Within r²SCAN + Landauer transport, bcc Mo asymmetric Σ75 (3 -4 0)/(2 -11 10) GB, 52.2° misorientation, with interstitial O (site no. 11 of 142 in order of increasing energy from a machine-learning potential, 0.67 solutes per nm²) (remark: this method missed its lab check on pure metals' clean boundaries) is found to have an additional specific resistance due to the solute of 0.063 fΩ m², an area-normalized resistance of 1.01 fΩ m², a mean electron reflectance with the (3 -4 0) grain as the incident side of 54.6 %, a mean electron reflectance with the (2 -11 10) grain as the incident side of 53.9 % and a conductance per area from the Landauer formula of 0.5386 ×10¹⁵ S/m².
grain-boundary Co in fcc Cu (Σ13 symmetric tilt, plane (320), axis [001]) (taking the place of copper atoms, 1.45 solute atoms per square nanometre) was studied in PBEsol + Landauer transport (remark: the same calculation in r2SCAN missed its lab check on pure metals' clean boundaries; the solute hardly binds there; the solute's site lies off the boundary plane; the functionals differ widely on the added resistance; what a magnetic solute adds depends strongly on the functional; may not be converged), where its additional specific resistance due to the solute equals 0.115 fΩ m², its area-normalized resistance equals 0.231 fΩ m², its mean electron reflectivity equals 21.2 % and its conductance per area from the Landauer formula equals 0.9182 ×10¹⁵ S/m².
Within r²SCAN + Landauer transport, O segregated to the Σ7 (21-30)[0001] symmetric tilt GB in hexagonal close-packed Ru (interstitial, 3.28 solute atoms/nm²) (remark: this method missed its lab check on pure metals' clean boundaries) is found to have an additional specific resistance due to the solute of 0.163 fΩ m², an area-normalized resistance of 0.740 fΩ m², a mean electron reflectivity of 52.0 % and a conductance per area from the Landauer formula of 0.7030 ×10¹⁵ S/m².